DFT results

Compound & System & Theory & Result \\
\hline
the transition state of the gas-phase ligand exchange SiCl(CH3)3 + AlH3 → SiH(CH3)3 + AlH2Cl & singlet path & ωB97X-D3(BJ) & Al-Cl distance (forming bond) 2.24 angstrom; Al–Cl Mayer bond order (forming bond) 0.70 \\
reactant complex (RC) for the abstraction Al(CH$_3$)$_2$Cl(g) + SiH$_3$(g) → Al(CH$_3$)$_2$(g) + SiH$_3$Cl(g) & total electron spin 1/2 & ωB97X-D3(BJ) & interatomic distance R(Al-Cl) for the bond cleaved during the reaction 2.14 angstrom; Mayer bond order of the Al–Cl bond broken in the reaction 1.04; Si-Cl bond distance (bond that forms during the reaction) 3.34 angstrom; Si-Cl MBO (bond formed on reaction) 0.08 \\
initial complex of IrCl(CO)$_3$ with Al(CH$_3$)$_3$ on the gas-phase ligand-exchange pathway to Ir(CH$_3$)(CO)$_3$ + Al(CH$_3$)$_2$Cl & singlet state & ωB97X-D3(BJ) & Al-Cl bond distance (bond that forms during the reaction) 2.47 angstrom; Al-Cl MBO (bond formed on reaction) 0.41 \\
gaseous AlCl2(NSi2H6) & name: dichloro(disilylamido)aluminium & ωB97X-D3(BJ) & Al–Cl distance (center to ligand) 2.079 angstrom; interatomic distance d(Al-N) 1.761 angstrom; ∠Cl–Al–Cl 119 °; min ∠Cl-Al-N 117 °; maximum Cl-Al-N angle 124 ° \\
gaseous AlCl(OiPr)⁺ & singlet, rearranged, cation of: chloro(isopropoxo)aluminium & ωB97X-D3(BJ) & interatomic distance d(Al-Cl) 2.010 angstrom; interatomic distance d(Al-O) 1.663 angstrom \\
transition state for the gas-phase silylation reaction AlCl3 + SiH2Cl2 → Al(SiHCl2)Cl2 + HCl & singlet-state reaction & ωB97X-D3(BJ) & Al···Cl separation in the bond undergoing cleavage 2.31 angstrom; bond order (Mayer) of the Al–Cl bond undergoing cleavage 0.68; H···Si separation in the bond undergoing cleavage 2.02 angstrom; bond order (Mayer) of the H–Si bond undergoing cleavage 0.23; Al-Si distance (forming bond) 2.54 angstrom; Al–Si Mayer bond order (forming bond) 0.61 \\
the reactant complex of the gas-phase ligand exchange SiCl4 + Al(C2H5)3 → SiCl3CH2CH3 + Al(C2H5)2Cl & singlet & ωB97X-D3(BJ) & Al-Cl bond distance (bond that forms during the reaction) 2.79 angstrom; Al-Cl MBO (bond formed on reaction) 0.17 \\
first-order saddle point for formation of Al(CH$_3$)$_2$ and HCl from Al(CH$_3$)$_2$Cl and atomic H via gas-phase abstraction & via the spin-doublet route & ωB97X-D3(BJ) & Al···Cl separation in the bond undergoing cleavage 2.83 angstrom; bond order (Mayer) of the Al–Cl bond undergoing cleavage 0.27; H-Cl distance (forming bond) 1.34 angstrom; H–Cl Mayer bond order (forming bond) 0.79 \\
the product complex of the gas-phase ligand exchange ZrCl4 + Al(C2H5)3 → Zr(C2H5)Cl3 + Al(C2H5)2Cl & singlet & ωB97X-D3(BJ) & Al-Cl bond distance (bond that forms during the reaction) 2.28 angstrom; Al-Cl MBO (bond formed on reaction) 0.61 \\
an intermediate of the gas-phase ligand exchange CuCl + AlH3 → CuH + AlH2Cl & singlet, with both the old and the new bonds, off the path & ωB97X-D3(BJ) & Al-Cl bond distance (bond that forms during the reaction) 2.32 angstrom; Al-Cl MBO (bond formed on reaction) 0.62 \\
post-reaction complex for the gas-phase ligand metathesis BCl$_3$ + Al(CH$_3$)$_3$ → BCl$_2$CH$_3$ + Al(CH$_3$)$_2$Cl & singlet state & ωB97X-D3(BJ) & Al-Cl bond distance (bond that forms during the reaction) 2.30 angstrom; Al-Cl MBO (bond formed on reaction) 0.62 \\
pre-reaction complex of the gas-phase ligand exchange PtCl2(CO)2 + Al(CH3)3 → Pt(CH3)Cl(CO)2 + Al(CH3)2Cl & multiplicity = 1 & ωB97X-D3(BJ) & Al-Cl bond distance (bond that forms during the reaction) 2.50 angstrom; Al-Cl MBO (bond formed on reaction) 0.37 \\
reactant complex of the gas-phase ligand exchange MoCp2Cl2 + AlH3 → MoHCp2Cl + AlH2Cl & singlet state & ωB97X-D3(BJ) & Al-Cl bond distance (bond that forms during the reaction) 2.34 angstrom; Al-Cl MBO (bond formed on reaction) 0.57 \\
gas-phase ligand-exchange intermediate (reactants Al(CH$_3$)$_2$Cl + AlI$_3$, products Al(CH$_3$)$_2$I + AlClI$_2$) & S = 0, new bonds formed and old bonds not yet broken & ωB97X-D3(BJ) & Al-Cl bond distance (bond that forms during the reaction) 2.24 angstrom; Al-Cl MBO (bond formed on reaction) 0.74 \\
gaseous AlCl(OSiH3)⁻ & singlet, anion of: chloro(siloxo)aluminium & ωB97X-D3(BJ) & interatomic distance d(Al-Cl) 2.318 angstrom; interatomic distance d(Al-O) 1.781 angstrom; Cl-Al-O bond angle 96 ° \\
initial complex of MoO$_2$Cl$_2$ with Al(C$_2$H$_5$)$_3$ on the gas-phase ligand-exchange pathway to MoO$_2$(C$_2$H$_5$)Cl + Al(C$_2$H$_5$)$_2$Cl & singlet state & ωB97X-D3(BJ) & Al-Cl bond distance (bond that forms during the reaction) 4.97 angstrom; Al-Cl MBO (bond formed on reaction) 0.00 \\
gas-phase ligand-exchange reaction AlF$_3$ + SiH$_2$Cl$_2$ → AlClF$_2$ + SiH$_2$ClF & - & ωB97X-D3(BJ) & new Al–Cl bond length in the first product 2.06 angstrom; Mayer's bond order for the new aluminum-chlorine bond in the first-listed product 1.27; partial atomic charge (Hirshfeld) on Al in product 1 0.75 e; r_Si–F (new bond in product 2) 1.59 angstrom; second-product Mayer bond order for the newly created Si–F bond 1.11; q$_{Hirshfeld}$(Si) in product 2 0.44 e \\
gaseous AlCl2(NC4H8) & NC4H8: pyrrolidino & PBE0-D3(BJ) & Al-Cl bond distance, center to ligand 2.084 angstrom; Al-N bond distance, center to ligand 1.746 angstrom; IAO partial charge of the central Al atom 1.08 e; q(Al) of the central atom from Bader analysis 2.41 e \\
initial complex of MoCl$_4$ with AlH(CH$_3$)$_2$ on the gas-phase ligand-exchange pathway to MoHCl$_3$ + Al(CH$_3$)$_2$Cl & multiplicity = 3 & ωB97X-D3(BJ) & Al-Cl bond distance (bond that forms during the reaction) 2.34 angstrom; Al-Cl MBO (bond formed on reaction) 0.48 \\
gaseous AlCl2⁺ & singlet, cation of: aluminium dichloride & ωB97X-D3(BJ) & Al–Cl distance (center to ligand) 1.993 angstrom; ∠Cl–Al–Cl 180 ° \\
gaseous AlCl(NHMe) & name: chloro(methylamido)aluminium & ωB97X-D3(BJ) & interatomic distance d(Al-Cl) 2.117 angstrom; interatomic distance d(Al-N) 1.768 angstrom; Cl-Al-N bond angle 116 ° \\
gaseous AlCl2(OtBu)⁻ & doublet, anion of: (tert-butoxo)dichloroaluminium & ωB97X-D3(BJ) & Al–Cl distance (center to ligand) 2.221 angstrom; interatomic distance d(Al-O) 1.738 angstrom; ∠Cl–Al–Cl 105 °; Cl-Al-O bond angle 110 ° \\
product complex for the gas-phase ligand-exchange reaction IrCl3 + Al(CH3)3 → Ir(CH3)Cl2 + Al(CH3)2Cl & on the triplet surface & ωB97X-D3(BJ) & Al-Cl bond distance (bond that forms during the reaction) 2.16 angstrom; Al-Cl MBO (bond formed on reaction) 0.98 \\
transition structure for the gas-phase insertion reaction between Al(CH$_3$)$_2$Cl and SiH$_2$ to give Al(SiH$_2$Cl)(CH$_3$)$_2$ & singlet PES, step 2/2 & ωB97X-D3(BJ) & interatomic distance R(Al-Cl) for the bond cleaved during the reaction 3.12 angstrom; Mayer bond order of the Al–Cl bond broken in the reaction 0.13; Al-Si bond distance (bond that forms during the reaction) 2.42 angstrom; Al-Si MBO (bond formed on reaction) 0.83; Si-Cl bond distance (bond that forms during the reaction) 2.12 angstrom; Si-Cl MBO (bond formed on reaction) 0.98 \\